formula  symmetry  case  theory  remark  result  experiment
strontium zirconium oxide (Sr$_6$ZrO$_8$)  Fm$\bar{3}$m, cubic  -  r2SCAN meta-GGA  -  mean electronic relative permittivity 3.387; long-wavelength refractive index (mean over directions) 1.841; birefringence (extraordinary less ordinary index) 0.000  -
cadmium silicon diphosphide  I$\bar{4}$2d, tetragonal  +3.6% strain applied along the [110] axis  r²SCAN+D4  -  mean electronic relative permittivity 9.698; long-wavelength refractive index (mean over directions) 3.114  unstrained CdSiP2 (I-42d): refractive index = 3.414 (at 632.8 nm, in the basal plane, 300 K)
Ag1 Cl5 F1 Sn1 Tl1  P1, triclinic  -  r2SCAN meta-GGA  -  mean electronic relative permittivity 3.186; long-wavelength refractive index (mean over directions) 1.785  -
strontium orthogermanate  I4/mmm, tetragonal  -  r2SCAN meta-GGA  -  mean electronic relative permittivity 3.743; long-wavelength refractive index (mean over directions) 1.935; birefringence (extraordinary less ordinary index) -0.005  -
As1 N6 Sb1  R3, rhombohedral  -  r²SCAN+D4  doubtful  mean electronic relative permittivity 8.742; long-wavelength refractive index (mean over directions) 2.957  -
Na1 Sc1 Se1 Te1  R3m, rhombohedral  -  DFT (PBEsol)  doubtful  mean electronic relative permittivity 9.128; long-wavelength refractive index (mean over directions) 3.021  -
Cd1 Pb2 S2 Se1  C2/c, monoclinic  -  DFT (PBEsol)  doubtful: it relaxed to a cell whose proportions differ from the given one's by over 8%  mean electronic relative permittivity 15.77; long-wavelength refractive index (mean over directions) 3.971  -
ordered Sr$_{0.2}$Ca$_{0.8}$O  C2/m, monoclinic  (001)-plane biaxial strain: +1.6%, cell clamped out of plane  r²SCAN+D4  -  mean electronic relative permittivity 3.515; long-wavelength refractive index (mean over directions) 1.875  -
Be1 Cd1 P4 Si2  I$\bar{4}$, tetragonal  -  r²SCAN+D3(BJ)  -  mean electronic relative permittivity 9.392; long-wavelength refractive index (mean over directions) 3.065  -
calcium zinc oxide (CaZnO$_2$)  P3$_1$21, trigonal  -  r²SCAN+D3(BJ)  -  mean electronic relative permittivity 3.630; long-wavelength refractive index (mean over directions) 1.905; birefringence (extraordinary less ordinary index) 0.005  -
As1 In3 Se4 Zn1  P1, triclinic  -  DFT (PBEsol)  doubtful  mean electronic relative permittivity 9.157; long-wavelength refractive index (mean over directions) 3.026  -
Cu2 Hg2 S5 Sc2 Te1  P1, triclinic  -  DFT (PBEsol)  doubtful  mean electronic relative permittivity 10.25; long-wavelength refractive index (mean over directions) 3.201  -
bixbyite indium sesquioxide  -  (001)-plane biaxial strain: -1.2%  r²SCAN+D4  -  mean electronic relative permittivity 4.283; long-wavelength refractive index (mean over directions) 2.070  unstrained In2O3 (Ia-3): electronic permittivity = 4.5, refractive index = 2.043 (single crystal, at 800 nm)
At2 Cd1  I$\bar{4}$2d, tetragonal  -  r2SCAN meta-GGA  -  mean electronic relative permittivity 4.731; long-wavelength refractive index (mean over directions) 2.175; birefringence (extraordinary less ordinary index) 0.036  -
magnesium cadmium tungsten oxide (MgCd$_2$WO$_6$)  R3, rhombohedral  pressure: 5 GPa  r²SCAN+D3(BJ)-ATM  -  mean electronic relative permittivity 4.949; long-wavelength refractive index (mean over directions) 2.224; birefringence (extraordinary less ordinary index) -0.026  -
potassium palladium hydride (K$_2$PdH$_2$)  I4/mmm, tetragonal  -  r2SCAN meta-GGA  -  mean electronic relative permittivity 4.986; long-wavelength refractive index (mean over directions) 2.233  -
Cl2 Hg1 Sb2 Se2  C2/m, monoclinic  (001)-plane biaxial strain: +2.4%  DFT (PBEsol)  doubtful  mean electronic relative permittivity 11.11; long-wavelength refractive index (mean over directions) 3.333  -
Be1 Cd3 Se2 Te2  Pmm2, orthorhombic  lattice fixed to that of BeMg$_3$Se$_2$Te$_2$  r2SCAN meta-GGA  doubtful  mean electronic relative permittivity 6.931; long-wavelength refractive index (mean over directions) 2.633  -
B1 Br1 Mg2 N2  C2/c, monoclinic  pressure: 8 GPa  DFT-LDA  -  mean electronic relative permittivity 3.977; long-wavelength refractive index (mean over directions) 1.994  -
cesium potassium lithium phosphide (Cs$_3$KLi$_2$P$_2$)  Pm, monoclinic  strained +1.12% in shear between [001] and [010]  DFT (PBEsol)  doubtful  mean electronic relative permittivity 6.476; long-wavelength refractive index (mean over directions) 2.545  -
K3 O1 Rb3 Te2  Fmm2, orthorhombic  -  r²SCAN+D3(BJ)-ATM  -  mean electronic relative permittivity 3.857; long-wavelength refractive index (mean over directions) 1.964  -
Ba2 Ca1 O3 S3 Zn3  R3, rhombohedral  (0001)-plane biaxial strain: -4.5%  r²SCAN+D3(BJ)  -  mean electronic relative permittivity 4.629; long-wavelength refractive index (mean over directions) 2.152; birefringence (extraordinary less ordinary index) -0.154  -
Ga2 O4 Sc1 Se2 Y1  I4mm, tetragonal  -  AM05  doubtful  mean electronic relative permittivity 5.887; long-wavelength refractive index (mean over directions) 2.426  -
Be1 Cd3 Se1 Te3  P3m1, trigonal  -  DFT (PBEsol)  doubtful  mean electronic relative permittivity 8.222; mean lattice thermal conductivity at 300 K 3.523 W/(m K); lattice thermal conductivity across the c axis at 300 K 3.797 W/(m K); lattice thermal conductivity along the c axis at 300 K 2.975 W/(m K); mean lattice thermal conductivity at 300 K with a single isotope of each element 3.593 W/(m K); long-wavelength refractive index (mean over directions) 2.868  -